rev-vdW-DF2 run on bare Ir(111), ordered monolayer of the thiol C12H26S (R-SH → RS* + ½ H2, R = dodecyl), 5.24 molecules per nm², 1 per cell (remark: not checked against measurements) finished: WF of the uncoated surface = 5.79 eV
optB88-vdW on rev-vdW-DF2 geometries run on W(110) (clean surface), ordered monolayer of the sulfonic acid C12H26O3S (R-SO3H → RSO3* + ½ H2, R = dodecyl), coverage 4.04 molecules nm⁻², 2 per surface cell (remark: not checked against measurements; noisy by about 0.05 eV) finished: WF of the uncoated surface = 5.07 eV
BEEF-vdW on rev-vdW-DF2 geometries run on bare Cu(100), ordered monolayer of the thiol C4H10S (R-SH → RS* + ½ H2, R = butyl), 3.94 molecules per nm², 1 per cell (remark: not checked against measurements) finished: WF of the uncoated surface = 4.73 eV
optB88-vdW on rev-vdW-DF2 geometries run on Ru(0001) (clean surface), ordered monolayer of the carboxylic acid C13H26O2 (R-COOH → RCOO* + ½ H2, R = dodecyl), coverage 5.29 molecules nm⁻², 1 per surface cell (remark: not checked against measurements; noisy by about 0.05 eV) finished: WF of the uncoated surface = 5.31 eV
BEEF-vdW on rev-vdW-DF2 geometries run on bare Au(111), ordered monolayer of the thiol C7H8S (R-SH → RS* + ½ H2, R = benzyl), 4.58 molecules per nm², 2 per cell (remark: not checked against measurements; without the herringbone reconstruction) finished: WF of the uncoated surface = 5.38 eV
optB88-vdW on rev-vdW-DF2 geometries run on Ag(111) (clean surface), ordered monolayer of the phosphonic acid C12H27O3P (R-PO(OH)2 → RPO3H* + ½ H2, R = dodecyl), coverage 4.63 molecules nm⁻², 1 per surface cell (remark: not checked against measurements; noisy by about 0.05 eV) finished: WF of the uncoated surface = 4.79 eV
optB88-vdW on rev-vdW-DF2 geometries run on Mo(110) (clean surface), ordered monolayer of the carboxylic acid C11H5F17O2 (R-COOH → RCOO* + ½ H2, R = 1H,1H,2H,2H-perfluorodecyl), coverage 2.86 molecules nm⁻², 1 per surface cell (remark: not checked against measurements; noisy by about 0.05 eV) finished: WF of the uncoated surface = 4.84 eV
r2SCAN+rVV10 on rev-vdW-DF2 geometries run on Ta(110) (clean surface), ordered monolayer of the carboxylic acid C9H18O2 (R-COOH → RCOO* + ½ H2, R = octyl), coverage 3.72 molecules nm⁻², 2 per surface cell (remark: not checked against measurements) finished: WF of the uncoated surface = 5.01 eV
optB88-vdW on rev-vdW-DF2 geometries run on bare Rh(111), ordered monolayer of the thiol C8H18S (R-SH → RS* + ½ H2, R = octyl), 5.36 molecules per nm², 1 per cell (remark: not checked against measurements; noisy by about 0.05 eV) finished: WF of the uncoated surface = 5.46 eV
optB88-vdW on rev-vdW-DF2 geometries run on Pt(111) (clean surface), ordered monolayer of the thiol C11H24S (R-SH → RS* + ½ H2, R = undecyl), coverage 4.28 molecules nm⁻², 2 per surface cell (remark: not checked against measurements; noisy by about 0.05 eV) finished: WF of the uncoated surface = 6.00 eV
optB88-vdW on rev-vdW-DF2 geometries run on uncoated TiN(100) substrate, ordered monolayer of the phosphonic acid C6H7O3P (R-PO(OH)2 → RPO3H* + ½ H2, R = phenyl), coverage 3.2 molecules nm⁻², 2 per surface cell (remark: not checked against measurements; noisy by about 0.05 eV) finished: WF of the uncoated surface = 3.19 eV